First-principles data

According to r²SCAN, Na4Li8Sn3Sb (space group Pm-3m) has a lowest of the three principal plasma energies of 3.75 eV, a ratio of the second-largest to the largest principal plasma energy of 1, a flat-surface absorptance averaged over the solar spectrum of 51 %, a daylight transmittance at a film thickness of 10 nm of 87 %, a plasmonic quality factor −ε<sub>1</sub>/ε<sub>2</sub> at 633 nm of 0.00 and a R at 633 nm of 4 %. At the r2SCAN+rVV10 level, W<sub>4</sub>Li<sub>2</sub>O<sub>8</sub>I<sub>3</sub>Br<sub>7</sub> (space group P-1) shows an E<sub>f</sub> of -1.51 eV/atom. At the a fit to the RPA's screening (on r2SCAN's bands) level, WYN<sub>3</sub> (space group R3c) shows a screening parameter μ of 1.45 Å⁻¹. According to HSE06 with spin-orbit coupling where it matters, at 300 K, MoTeSe (space group P63mc) has a HSE06 electron DOS mass of 1.52 m0. According to r2SCAN+rVV10, the (1 1 0) surface plane of Ga<sub>2</sub>GeSe (space group I-42d) has a surface energy per unit area of 0.76 J/m^2. According to Boltzmann equation in r2SCAN, CsAlS2 (space group C2/c) (temperature: 300) has an avg. lattice thermal conductivity (LTC) at 300 K with the r2SCAN meta-GGA of 1.57 W/(m·K), a smallest eigenvalue of the κ<sub>L</sub> tensor at 300 K (r2SCAN-BTE) of 0.75 W/(m·K), a κ<sub>L</sub> anisotropy (max/min) at 300 K from the r²SCAN phonon BTE of 2.64, a mean relative phonon linewidth at 300 K (BTE, r2SCAN) of 2.40 % and a relative coherence contribution to the lattice thermal conductivity at 300 K (BTE, r2SCAN) of 12.00 %. At the r²SCAN level, AuLiGe<sub>2</sub>Cl<sub>6</sub> (space group Pa-3) shows a calculated direct gap E<sub>g</sub>^dir of 3.74 eV. According to r2SCAN+rVV10, the (10-11) surface plane of Sn<sub>3</sub>BiTe<sub>2</sub> (space group P-3m1) has a surface energy per unit area of 0.33 J/m^2.